With r²SCAN, we obtain for the La_Pd + Pd_La antisite pair in hexagonal La1 Pd5 (P6/mmm) (charge: 0) a ΔE for site exchange of a nearby atom pair of 2.66 eV.

With r²SCAN, we obtain for the (100) face of tetragonal Ba1 La1 Mg1 O6 Ru1 (I$\bar{4}$) (terminated by a half-occupied layer of O, with a half-occupied layer of O and BaLaMgRuO$_{2}$ beneath) a surface energy per unit area of 1.3 J/m².

Calculations on the Al-Si pair (Al$_{\mathrm{Si}}$–Si$_{\mathrm{C}}$) in 4H-SiC (P6$_{3}$mc) with r²SCAN yield a (+/0) defect level above the top of the valence band of 0.38 eV and a (0/-) defect level above the top of the valence band of 1.11 eV.

Calculations on the (021) face of orthorhombic Sc2 Zn3 (Cmcm) (Zn-terminated, with Sc beneath) with r²SCAN yield a work function Φ of 3.5 eV.